DFT results

r2SCAN+U gives monoclinic TiPu2F8 [C2/m] a computed electronic band gap of 0.21 eV.